Calculated properties

wurtzite AlN (P63mc), Fe on Al's site, charge -1, spin 2, about Cs symmetry, nucleus: Al with 4 N at 1.84 to 1.91 Å, 3.13 Å from the atom with the most spin, mean of 2 alike by DD-PBE0 on HSE06 geometries (remark: the isotropic part lacks core polarization) → isotropic ²⁷Al hyperfine coupling a 1.58 MHz, axial ²⁷Al hyperfine coupling b (A∥ = a + 2b) 0.59 MHz
alpha-Al₂O₃, Zn_Al-Ca_Al, charge -1, spin 1/2, about C1 symmetry, nucleus: Al with 6 O at 1.85 to 1.98 Å, 1.85 Å from the atom with the most spin by DD-PBE0 on HSE06 geometries (remark: the isotropic part lacks core polarization) → isotropic ²⁷Al hyperfine coupling a -14.6 MHz, axial ²⁷Al hyperfine coupling b (A∥ = a + 2b) 0.76 MHz